DFT results

[r2SCAN+rVV10] Y2C2Sb [C2/m, No. 12]: bulk modulus = 82 GPa
[DFT (r2SCAN)] GaAlC2H6Te2 [P2, No. 3]: density ρ = 3.16 g cm⁻³, decomposition energy ΔEd (compound minus competing phases) = 26 meV/atom, atomization energy per atom = 3.64 eV per atom
[DFT (r2SCAN)] Zr3O3N2(10-1) slab [C2/c, No. 15] (remark: may be polar): surface formation energy = 1.70 J/m2
[DFT (r2SCAN)] Bi4GeS8 [F-43m, No. 216]: flatness of the minimum-surface-energy crystal shape = 1, degree of elongation of the equilibrium particle shape = 1, energy of formation of a 5 nm nanocrystal = -0.344 eV per atom